Calculated properties

| crystal | space group | system | method | remark | energy of substitution [eV] |
|---|---|---|---|---|---|
| PbGeTeO6 | P312 | S substituting for Te, 1 in 6 | r2SCAN | doubtful | 1.61 |
| InGaS3 | P61 | Ge substituting for Ga, 1 in 6 | HSE06 | doubtful: it includes the strain energy of another functional's geometry | 2.47 |
| A15 Mo3Pt | Pm-3n | Nb substituting for Mo, 1 in 24 | PET-OMat-S (machine-learned potential) | - | -0.34 |
| VNiSi | P3m1 | Ga substituting for Si (next to 4 Ni and 6 V), 1 in 12 | r2SCAN | doubtful | 0.45 |
| ilmenite-type SnZnO3 | R-3, no. 148 | Be replacing Zn, site fraction 1/8 | PBEsol | - | -1.31 |
| In9Ir2Ba | P6/mmm, no. 191 | Zn replacing In (10-fold site), site fraction 1/18 | r2SCAN | - | 0.32 |
| SnGe5SSe5 | Pm | Te substituting for Se (site 5 of 5), 1 in 10 | optB88-vdW | doubtful: it includes the strain energy of another functional's geometry | 0.39 |
| α-PbO2-type GeO2 | Pbcn | Cu substituting for Ge, 1 in 8 | PBEsol | - | 5.42 |
| Hg5S2Te3 | I-4m2, no. 119 | I replacing S, site fraction 1/10 | optB86b-vdW | doubtful: it includes the strain energy of another functional's geometry | -0.49 |
| Ag2BeGeSe4 | I-4, no. 82 | Cl replacing Se, site fraction 1/16 | PBEsol | - | -0.01 |
| Ti2As | P31m, no. 157 | Hf replacing Ti (11-fold site), site fraction 1/18 | HSE06 | - | 0.03 |
| cubic perovskite SrFeO3 | Pm-3m | Mg substituting for Sr, 1 in 7 | r2SCAN | - | 2.90 |
| ZnAg2Mg | Fm-3m, no. 225 | Ga replacing Mg, site fraction 1/8 | HSE06 | - | 0.53 |
| In3Pd4Mg2 | P-3m1, no. 164 | Ni replacing Pd (14-fold site), site fraction 1/16 | r2SCAN+rVV10 | - | 1.02 |
| NbIrCu4 | F-43m | Zn substituting for Cu, 1 in 16 | r2SCAN+rVV10 | - | -0.23 |
| Zr6PtPd | Pm-3 | Ti substituting for Zr, 1 in 24 | PET-MAD-S 1.6 (machine-learned potential) | - | 0.03 |